{"formula": "Fe₂NiTe₃", "sg": "R-3c", "xc": "r2SCAN meta-GGA", "remark": "doubtful: the cell and its end members may not have kept one structure", "alloy formation enthalpy from the P63/mmc parent compounds FeTe and NiTe [meV per atom]": 155.9}
{"formula": "Zr₄InC₂S", "sg": "P-6m2", "xc": "SevenNet-0 (machine-learned potential)", "remark": "without LO-TO splitting", "highest-frequency Γ mode without LO–TO splitting [cm^-1]": 433}
{"formula": "Sn2GeSe3", "sg": "P3m1", "case": "-1.6% biaxial strain in the (11-20) plane", "xc": "DFT (PBEsol)", "min. optical phonon freq. at Γ (imag. as negative) [cm^-1]": -29.40}
{"formula": "ZnNiSb₂", "sg": "P-3m1", "case": "cell parameters taken from AuNiSb₂", "xc": "vdW-DF3-opt2", "electronic DOS in a window of about ±0.2 eV centered on the Fermi energy [states/eV per atom]": 0.429, "Fermi velocity averaged over the Fermi surface [10⁵ m/s]": 6.266}
{"formula": "TiO₃", "sg": "R-3c", "case": "cell parameters taken from IrO₃", "xc": "r2SCAN meta-GGA", "remark": "doubtful", "electronic DOS in a window of about ±0.4 eV centered on the Fermi energy [states/eV per atom]": 0.462, "maximum spin magnetic moment on a single atom [μB]": 0.695}
{"formula": "Co₂HfSi₂", "sg": "I4/mmm", "case": "biaxially strained by +3% in the (100) plane, cell otherwise fixed", "xc": "r2SCAN meta-GGA", "bulk resistivity at room temperature [uOhm cm]": 15.9}
{"formula": "Ga3P2As", "sg": "Pmn21", "xc": "GFN1-xTB (tight binding)", "mean atomic volume [Å^3/atom]": 23.0}
{"formula": "Ti₂Os₃P₂", "sg": "R3m", "xc": "PBEsol+U", "mean atomic volume [Å^3/atom]": 14.3}
{"formula": "InGaO₃", "sg": "Cmc2₁", "xc": "rVV10", "remark": "without LO-TO splitting", "highest-frequency Γ mode without LO–TO splitting [cm^-1]": 668}
{"formula": "Mg2SnSiN4", "sg": "I-42m", "case": "-4.5% uniaxial strain along [100]", "xc": "PET-OMat-S+D3(BJ) (machine-learned potential)", "strain energy per atom [meV per atom]": 6.962, "tension-positive uniaxial stress [GPa]": -3.859}
{"formula": "BeCd₃Te₄", "sg": "I-42m", "xc": "r2SCAN meta-GGA", "low-frequency dielectric constant": 10.5}
{"formula": "Co₂AlSi", "sg": "P4/mmm", "xc": "DFT-LDA", "magnetic moment [Bohr magnetons per atom]": 0.23}
{"formula": "Ti₂Cr", "sg": "Cmcm", "xc": "PET-OMAD-S (machine-learned potential)", "remark": "without LO-TO splitting", "highest-frequency Γ mode without LO–TO splitting [cm^-1]": 270}
{"formula": "Pb₄CdS₃Se₂", "sg": "I4mm", "case": "+1.5% biaxial strain parallel to (110)", "xc": "MACE-MPA-0 (machine-learned potential)", "min. optical phonon freq. at Γ (imag. as negative) [cm^-1]": -55.47}
{"formula": "Li₂YO₆I", "sg": "R-3", "case": "pressure: 16 GPa", "xc": "SevenNet-0+D3(BJ) (machine-learned potential)", "mean atomic volume [Å^3/atom]": 10.4}
{"formula": "MgRuO4", "sg": "P2/c", "xc": "DFT (PBEsol)", "electronic DOS in a window of about ±0.4 eV centered on the Fermi energy [states/eV per atom]": 0.616, "Voigt–Reuss–Hill shear modulus [GPa]": 67.66, "Young's modulus (Voigt–Reuss–Hill average) [GPa]": 175.3, "polycrystalline Poisson's ratio ν (Hill average)": 0.295, "polycrystalline longitudinal sound velocity [km/s]": 6.875, "speed of sound (shear waves, polycrystal) [km/s]": 3.705}
{"formula": "I₈Br₃Cl", "sg": "P1", "xc": "r²SCAN+D3(BJ)", "remark": "doubtful", "effective mass of electrons [m_e]": 1.87}
{"formula": "Cu₃BiSe₄", "sg": "C2/m", "xc": "r2SCAN meta-GGA", "remark": "without LO-TO splitting", "highest-frequency Γ mode without LO–TO splitting [cm^-1]": 238}
{"formula": "WNb₄", "sg": "C2/m", "xc": "DFT (PBEsol)", "remark": "without LO-TO splitting", "highest-frequency Γ mode without LO–TO splitting [cm^-1]": 218}
{"formula": "Mg2Hg2S3Se", "sg": "P3m1", "xc": "HLE17", "calculated energy band gap [eV]": 1.05}
{"formula": "zinc-blende indium nitride", "case": "+1% [110] uniaxial strain", "xc": "r2SCAN meta-GGA", "calculated density [g/cm^3]": 6.805, "mean nearest-neighbour distance [Å]": 2.168, "shortest center-to-vertex distance in the N coordination polyhedron [Å]": 2.168, "longest N–neighbour distance in the first coordination sphere [Å]": 2.171, "mean transverse normal strain [%]": -0.324, "lab value": "unstrained InN (cubic, F-43m): density 6.97 g/cm³ (X-ray)"}
{"formula": "ZrTiBSe", "sg": "P-6m2", "xc": "HSE06 hybrid DFT", "calculated energy band gap [eV]": 0.00}
{"formula": "ZrCuGa₅", "sg": "P4/mmm", "xc": "DFT (PBEsol)", "calculated energy band gap [eV]": 0.00}
{"formula": "Li2Ga2Se3Te", "sg": "C2", "case": "+2% biaxial strain in the (010) plane", "xc": "PET-OMat-S (machine-learned potential)", "mean atomic volume [Å^3/atom]": 26.1}